Calculated properties

Calculations on the S_Cl defect in TlSnCl3 (R3c) (1 in every 18 substituted) with AM05 (remark: doubtful: it includes the strain energy of another functional's geometry) yield a substitution energy of 1.86 eV.
Calculations on the S_P defect (next to 3 Hf and 3 Zr) in HfZr3Sb2P2 (P3m1) (1 in every 8 substituted) with PET-OMAD-S (machine-learned potential) yield a substitution energy of -0.09 eV.
Calculations on the As_Se defect (site 1 of 2) in AuBiOSe (P21) (1 in every 8 substituted) with DFT (r2SCAN) (remark: doubtful: it includes the strain energy of another functional's geometry) yield a substitution energy of 1.27 eV.
With SevenNet-l3i5 (machine-learned potential), we obtain for the Sb_Sn defect (next to 12 Nb) in Ta2Nb10Sn3As (Pmmm) (1 in every 6 substituted) a substitution energy of -0.30 eV.
With DFT (PBEsol), we obtain for the Ta_Hf defect in HfNiAuAl (P-3m1) (1 in every 8 substituted) a substitution energy of 1.25 eV.
With hybrid DFT (HSE06), we obtain for the Ga_B defect (next to 1 C) in B6C (R-3m) (1 in every 48 substituted) a substitution energy of 4.02 eV.
With DFT (r2SCAN), we obtain for the S_Se defect in RbAg3Se2 (P-3m1) (1 in every 12 substituted) a substitution energy of -0.03 eV.
With DFT (PBEsol), we obtain for the Ca_La defect in LaPd5P (P4/mmm) (1 in every 4 substituted) a substitution energy of 0.23 eV.
Calculations on Re substituting for Ti (11-fold site) in Ti (P6/mmm) (1 in 36) with DFT (PBEsol) yield a substitution energy of -0.27 eV.
Calculations on the Ru_Ir defect in ullmannite-type IrSbSe (1 in every 8 substituted) with r2SCAN+rVV10 (remark: doubtful: it includes the strain energy of another functional's geometry) yield a substitution energy of 1.09 eV.
With hybrid DFT (HSE06), we obtain for the In_Ir defect in L12 TaIr3 (1 in every 24 substituted) (remark: doubtful: it includes the strain energy of another functional's geometry) a substitution energy of 2.11 eV.
Calculations on Sb substituting for Se (site 3 of 7) in Ta2W2SSe7 (P3m1) (1 in 21) with r2SCAN+D3(BJ) yield a substitution energy of 2.31 eV.
Calculations on the Pt_Si defect in SiS2 (P21/c) (1 in every 12 substituted) with PET-OMat-S+D3(BJ) (machine-learned potential) yield a substitution energy of 3.50 eV.
Calculations on As substituting for Pb in alpha-PbO (P4/nmm) (1 in 16) with vdW-DF-cx (remark: doubtful: it includes the strain energy of another functional's geometry) yield a substitution energy of 1.42 eV.
With DFT (r2SCAN), we obtain for the Ga_B defect in CrB-type WB (1 in every 14 substituted) a substitution energy of 3.24 eV.
With SevenNet-l3i5 (machine-learned potential), we obtain for Ir substituting for Co (next to 8 Fe and 4 Pt) in Fe6Co3Pt4Ni3 (Cmmm) (1 in 6) a substitution energy of 0.17 eV.
Calculations on the Ag_Rh defect in TaNbMoRh (F-43m) (1 in every 8 substituted) with DFT (PBEsol) yield a substitution energy of 1.89 eV.
With DFT (PBEsol), we obtain for Fe substituting for Co in Mn6CoPt (P4/mmm) (1 in 4) (remark: doubtful) a substitution energy of 0.23 eV.
Calculations on the Hf_W defect in WMn4Ru (F-43m) (1 in every 4 substituted) with DFT (LDA) (remark: doubtful: it includes the strain energy of another functional's geometry) yield a substitution energy of -0.29 eV.
With MACE-MPA-0 (machine-learned potential), we obtain for Cd substituting for Ag in chalcopyrite AgAlSe2 (I-42d) (1 in 10) a substitution energy of -0.06 eV.
With rVV10, we obtain for the Sn_Sb defect in SbSeCl (R-3m) (1 in every 8 substituted) a substitution energy of -0.09 eV.
Calculations on Mg substituting for Li (site 3 of 3) in Li2NbO3 (C2/m) (1 in 12) with PET-OMat-S (machine-learned potential) yield a substitution energy of -0.07 eV.
Calculations on the Pd_Zr defect (4-fold site) in Zr3GeO8 (I-42m) (1 in every 12 substituted) with DFT (PBEsol) yield a substitution energy of 10.61 eV.
Calculations on Al substituting for B (site 3 of 3) in Ti2B3 (C2/c) (1 in 30) with DFT (PBEsol) yield a substitution energy of 3.37 eV.